Compound & Space group & System & Theory & Remark & Result \\
\hline
TaPt & #221 & fixed TaCo cell & EAM (force field) & - & elastic constant C$_{11}$ 401.2 GPa; elastic constant C$_{12}$ 500.2 GPa; elastic constant C$_{44}$ 122.3 GPa \\
Zn$_{4}$NiAuGa$_{2}$ & #123 & - & SevenNet-l3i5 (machine-learned potential) & doubtful: the cell is unstable against strain in DFT & elastic constant C$_{11}$ 84.71 GPa; elastic constant C$_{12}$ 86.56 GPa; elastic constant C$_{13}$ 81.15 GPa; elastic constant C$_{33}$ 188.0 GPa; elastic constant C$_{44}$ 17.83 GPa \\
Hf$_{3}$SiO$_{8}$ & #121 & - & HISS+SOC & doubtful: the cell is unstable against strain in DFT & elastic constant C$_{11}$ 366.5 GPa; elastic constant C$_{12}$ 296.6 GPa; elastic constant C$_{13}$ 142.3 GPa; elastic constant C$_{33}$ 394.6 GPa; elastic constant C$_{44}$ -8.11 GPa \\
RuCo3Ni4Ge4 & P3m1 & - & MACE-MPA-0 (machine-learned potential) & - & elastic constant C$_{11}$ 245.7 GPa; elastic constant C$_{12}$ 197.3 GPa; elastic constant C$_{13}$ 113.0 GPa; elastic constant C$_{33}$ 253.6 GPa; elastic constant C$_{44}$ 28.66 GPa \\
AgCd$_{5}$ & #140 & - & r2SCAN meta-GGA & doubtful: the cell is unstable against strain in DFT & elastic constant C$_{11}$ 54.38 GPa; elastic constant C$_{12}$ 69.00 GPa; elastic constant C$_{13}$ 38.22 GPa; elastic constant C$_{33}$ 132.4 GPa; elastic constant C$_{44}$ 22.31 GPa \\
NiCu4In3 & P3m1 & - & MACE-MPA-0 (machine-learned potential) & doubtful: it relaxed to a cell whose proportions differ from the given one's by over 8% & elastic constant C$_{11}$ 61.85 GPa; elastic constant C$_{12}$ 63.36 GPa; elastic constant C$_{13}$ 72.16 GPa; elastic constant C$_{33}$ 103.0 GPa; elastic constant C$_{44}$ -5.94 GPa \\
ordered Hf$_{3}$Zr$_{0.5}$Ti$_{0.5}$As & #123 & - & DFT (PBEsol) & doubtful: the cell is unstable against strain in DFT & elastic constant C$_{11}$ 208.0 GPa; elastic constant C$_{12}$ 52.59 GPa; elastic constant C$_{13}$ 58.94 GPa; elastic constant C$_{33}$ 159.1 GPa; elastic constant C$_{44}$ -30.14 GPa \\
Mn6Co7 & R-3m & - & SevenNet-l3i5 (machine-learned potential) & - & elastic constant C$_{11}$ 207.1 GPa; elastic constant C$_{12}$ 192.0 GPa; elastic constant C$_{13}$ 24.71 GPa; elastic constant C$_{33}$ 348.1 GPa; elastic constant C$_{44}$ 25.91 GPa \\
CdHfN$_{2}$ & #156 & fixed ZnHfN$_{2}$ cell & PET-OMAD-S+D3(BJ) (machine-learned potential) & - & elastic constant C$_{11}$ 440.9 GPa; elastic constant C$_{12}$ 239.0 GPa; elastic constant C$_{13}$ 245.9 GPa; elastic constant C$_{33}$ 483.5 GPa; elastic constant C$_{44}$ -175.2 GPa \\
HfW$_{2}$Se$_{8}$ & #164 & - & PET-OMAD-S+D3(BJ) (machine-learned potential) & doubtful: it relaxed to a cell whose proportions differ from the given one's by over 8% & elastic constant C$_{11}$ 58.89 GPa; elastic constant C$_{12}$ 67.13 GPa; elastic constant C$_{13}$ 22.54 GPa; elastic constant C$_{33}$ 30.82 GPa; elastic constant C$_{44}$ 13.27 GPa \\
Nb$_{3}$Ru$_{4}$Pt & #139 & - & PET-OMat-S (machine-learned potential) & - & elastic constant C$_{11}$ 366.7 GPa; elastic constant C$_{12}$ 123.1 GPa; elastic constant C$_{13}$ 195.1 GPa; elastic constant C$_{33}$ 275.9 GPa; elastic constant C$_{44}$ 99.24 GPa \\
WMo$_{2}$Ni & #166 & - & PET-OMat-S (machine-learned potential) & - & elastic constant C$_{11}$ 205.9 GPa; elastic constant C$_{12}$ 361.1 GPa; elastic constant C$_{13}$ 129.3 GPa; elastic constant C$_{33}$ 389.0 GPa; elastic constant C$_{44}$ -60.73 GPa \\
ordered Sn$_{0.5}$Si$_{0.5}$P & #122 & - & PET-MAD-S 1.6 (machine-learned potential) & - & elastic constant C$_{11}$ 103.3 GPa; elastic constant C$_{12}$ 55.69 GPa; elastic constant C$_{13}$ 31.71 GPa; elastic constant C$_{33}$ 49.89 GPa; elastic constant C$_{44}$ 21.34 GPa \\
Sr$_{2}$Sc$_{2}$O$_{5}$ & #123 & - & SevenNet-0 (machine-learned potential) & - & elastic constant C$_{11}$ 153.1 GPa; elastic constant C$_{12}$ 168.0 GPa; elastic constant C$_{13}$ 59.63 GPa; elastic constant C$_{33}$ 143.1 GPa; elastic constant C$_{44}$ 43.23 GPa \\
WMo$_{2}$Ru$_{3}$ & #187 & - & SevenNet-0 (machine-learned potential) & - & elastic constant C$_{11}$ 264.6 GPa; elastic constant C$_{12}$ 278.2 GPa; elastic constant C$_{13}$ 233.7 GPa; elastic constant C$_{33}$ 354.2 GPa; elastic constant C$_{44}$ 22.64 GPa \\
Ta$_{6}$C & #162 & - & HSEsol & doubtful: the cell is unstable against strain in DFT & elastic constant C$_{11}$ -5026 GPa; elastic constant C$_{12}$ 5554 GPa; elastic constant C$_{13}$ 159.1 GPa; elastic constant C$_{33}$ 386.6 GPa; elastic constant C$_{44}$ -731.9 GPa \\
NbCo$_{2}$Pt & #225 & - & PET-OMat-S (machine-learned potential) & - & elastic constant C$_{11}$ 179.1 GPa; elastic constant C$_{12}$ 243.0 GPa; elastic constant C$_{44}$ 92.96 GPa \\
CaSiN2 & P4/nmm & - & DFT (PBEsol) & doubtful: the cell is unstable against strain in DFT & elastic constant C$_{11}$ 187.9 GPa; elastic constant C$_{12}$ 293.7 GPa; elastic constant C$_{13}$ 61.83 GPa; elastic constant C$_{33}$ 277.8 GPa; elastic constant C$_{44}$ 78.89 GPa \\
Ru$_{3}$Si & #225 & - & r2SCAN meta-GGA & doubtful: the cell is unstable against strain in DFT & elastic constant C$_{11}$ 246.3 GPa; elastic constant C$_{12}$ 252.0 GPa; elastic constant C$_{44}$ 103.6 GPa \\
Cu$_{2}$MoO$_{4}$ & #227 & - & SevenNet-l3i5 (machine-learned potential) & - & elastic constant C$_{11}$ 86.25 GPa; elastic constant C$_{12}$ 138.0 GPa; elastic constant C$_{44}$ -9.68 GPa \\
LiLaTi$_{2}$O$_{6}$ & #146 & - & SevenNet-l3i5 (machine-learned potential) & - & elastic constant C$_{11}$ 207.9 GPa; elastic constant C$_{12}$ 98.89 GPa; elastic constant C$_{13}$ 58.74 GPa; elastic constant C$_{33}$ 186.3 GPa; elastic constant C$_{44}$ -11.57 GPa \\
Rb$_{3}$VTe$_{4}$ & #217 & fixed K$_{3}$VTe$_{4}$ cell & DFT (PBEsol) & - & elastic constant C$_{11}$ 37.20 GPa; elastic constant C$_{12}$ 11.68 GPa; elastic constant C$_{44}$ -3.21 GPa \\
ordered AgIn$_{0.5}$Ga$_{0.5}$Se$_{2}$ & #82 & - & SOGGA & - & elastic constant C$_{11}$ 47.43 GPa; elastic constant C$_{12}$ 41.95 GPa; elastic constant C$_{13}$ 9.34 GPa; elastic constant C$_{33}$ 19.92 GPa; elastic constant C$_{44}$ -0.79 GPa \\
Mg2NiAg & Fm-3m & - & EAM (force field) & - & elastic constant C$_{11}$ 68.89 GPa; elastic constant C$_{12}$ 80.09 GPa; elastic constant C$_{44}$ 48.56 GPa \\